DFT results

CuInTe2 [R3m], neutral In-on-Cu antisite, 28-atom cell by DFT-PBEsol → density of states N(E) averaged over approximately E$_{F}$ ± 0.4 eV 0.282 states/eV per atom
LiAuH$_{2}$ [#166], (11-20)-oriented surface, 11.0 Å thick film by hybrid DFT (HSE06) → computed E$_{g}$ 1.60 eV
MnCl$_{2}$Br$_{2}$ [#2], point defect Re$_{\mathrm{Mn}}$, substitution level 1/6 by GW (G₀W₀@r²SCAN) → computed maximum gap around the Fermi energy 1.064 eV, computed occupied-unoccupied gap 1.064 eV
Sc$_{4}$V$_{3}$FeO$_{12}$ [#2] by DFT (r2SCAN) → density ρ 4.714 g/cm³, average nearest-neighbour interatomic distance 1.984 angstrom, unit cell dimension a 5.040 angstrom, b 5.405 angstrom, unit-cell parameter c 7.506 angstrom, average distance between V and its 6 nearest neighbours 1.993 angstrom
TaFePd$_{14}$ [#123] by DFT (LDA) → density of states N(E) averaged over approximately E$_{F}$ ± 0.4 eV 1.024 states/eV per atom, spin polarization around the Fermi energy -10.41 %, maximum site-projected spin moment 3.172 μB
PdSnSe$_{4}$, 2D sheet by DFT-PBEsol → E$_{vac}$ − E$_{VBM}$ 5.58 eV
Hf3Zr3CoSb2 [P-62m] by PBEsol+DMFT → maximum PM-phase persistent d-shell moment 0.128 μB, largest instantaneous d-electron local moment 1.444 μB
Ca$_{2}$Pd$_{6}$Sb [#12] by PET-MAD-S 1.6 (machine-learned potential) (remark: without LO-TO splitting) → highest-frequency Γ mode without LO–TO splitting 249 1/cm
Cd2Zn3SSe4 [R3m], neutral Cd vacancy (next to 4 Se), 30-atom cell by DFT (r2SCAN) (remark: doubtful: the moment doesn't fit the electron count, so bands are partly filled on this k-mesh) → computed maximum gap around the Fermi energy 1.300 eV, computed occupied-unoccupied gap 0.000 eV
Ta$_{5}$S$_{8}$, point defect W$_{\mathrm{Ta}}$ (site 1 of 3) in a sheet, substitution level 1/10 by DFT-PBEsol → work function Φ 5.77 eV
La$_{2}$OSeF$_{2}$ [#166] by hybrid DFT (HSE06) → computed maximum gap around the Fermi energy 3.764 eV, computed occupied-unoccupied gap 3.764 eV
Mo$_{2}$SSe$_{2}$Te [#187] by rVV10 → bulk modulus B$_{0}$ 49 GPa
InGa$_{7}$Te$_{4}$S$_{4}$ [#156], point defect As$_{\mathrm{Te}}$ (site 2 of 4), substitution level 1/12 by r²SCAN+D3(BJ) → computed occupied-unoccupied gap 0.000 eV
Ca$_{3}$YZr$_{2}$N$_{6}$ [#12] by DFT-PBEsol → lowest optical-branch frequency at the BZ center (negative for an imaginary mode) 156.7 1/cm
Mg$_{3}$SSe$_{2}$ [#71], (100)-oriented surface, 7.6 Å thick film by HSEsol → E$_{vac}$ − E$_{VBM}$ 5.77 eV
YCuSe$_{2}$ [#14], point defect Hf$_{\mathrm{Y}}$, substitution level 1/8 by AM05 (remark: doubtful: it includes the strain energy of another functional's geometry) → substitution energy 2.49 eV
Ti$_{5}$In$_{3}$ [#193] by r²SCAN-L → density of states N(E) averaged over approximately E$_{F}$ ± 0.4 eV 1.167 states/eV per atom
Cu7Al6 [R-3m], (10-11) surface, 4.1 Å film by DFT (r2SCAN) → density of states N(E) averaged over approximately E$_{F}$ ± 0.2 eV 0.440 states/eV per atom
ZrTiV$_{2}$Si$_{8}$ [#1], point defect Va$_{\mathrm{V}}^{0}$ (10-fold site), 36-atom cell, chemical potentials of the pure elements by DFT (r2SCAN) → E$_{f}$ 1.48 eV
rutile SnO$_{2}$ [#136], point defect Ta$_{\mathrm{Sn}}$, substitution level 1/8 by DFT (LDA) → computed maximum gap around the Fermi energy 1.408 eV, computed occupied-unoccupied gap 0.000 eV [measured: undoped SnO2 (rutile, P42/mnm): band gap = 3.5 eV]
VMoO$_{5}$ [#85] by PBEsol+DMFT → maximum PM-phase persistent d-shell moment 0.798 μB, largest instantaneous d-electron local moment 1.590 μB
Ge$_{2}$Si$_{5}$C [#8], point defect B$_{\mathrm{Si}}$ (site 4 of 5), substitution level 1/30 by PET-MAD-S 1.6 (machine-learned potential) → substitution energy 1.60 eV
Nb$_{4}$Ru$_{5}$Zn [#123], point defect Va$_{\mathrm{Nb}}^{0}$ (14-fold site), 40-atom supercell by r²SCAN+D3(BJ)-ATM → density of states N(E) averaged over approximately E$_{F}$ ± 0.4 eV 0.753 states/eV per atom
Pt$_{8}$Al [#139], (100)-oriented surface, 4.1 Å thick film by DFT-PBEsol → density of states N(E) averaged over approximately E$_{F}$ ± 0.2 eV 1.994 states/eV per atom